Calculated properties

Crystal  Symmetry  Theory  Result  lab value
C15H7NO3S  P-1  r2SCAN+rVV10  effective hole mass at 30 degrees from the direction perpendicular to the a–c plane 5.1 m_0; effective mass of holes in a direction inclined at 9° to [011] 8.6 m_0; hole effective mass mh* at 9° from the (100) normal 23 m_0  -
CsH5I2O6F4  #14  r2SCAN  hole eff. mass (a direction) 0.85 m_0; b-axis hole effective mass 3.4 m_0; effective hole mass along the crystallographic c axis 17 m_0  -
NaCr3V2Se8  #12  r2SCAN  effective mass of holes in a direction inclined at 13° to [10−1] 1.2 m_0; b-axis hole effective mass 1.8 m_0; effective mass of holes in a direction inclined at 28° to [101] 3.0 m_0  -
CsKAl2Cl8  R-3  r2SCAN+rVV10  effective hole mass parallel to the ab plane 11 m_0; effective hole mass along the crystallographic c axis 7.4 m_0  -
Zn2Ta2O7  #12  r2SCAN  b-axis hole effective mass 2.3 m_0; valence-band hole effective mass at an angle of 11° to a 3.1 m_0; mh* (11° from c*) 7.3 m_0  -
rhombohedral C60 polymer (C)  -  r2SCAN+rVV10  effective hole mass parallel to the ab plane 1.1 m_0; effective hole mass along the crystallographic c axis 1.1 m_0  C (diamond, Fd-3m): hole mass 1.1 m_e (300 K), hole mass 0.75 m_e (Hall effective mass)
BiSb3O9  #11  r2SCAN  effective mass of holes in a direction inclined at 4° to [101] 4.4 m_0; b-axis hole effective mass 5.7 m_0; effective mass of holes in a direction inclined at 18° to [10−1] 50 m_0  -
Rb3WI2F6  #12  r2SCAN+U  b-axis hole effective mass 1.5 m_0; effective hole mass along the crystallographic c axis 4.8 m_0  -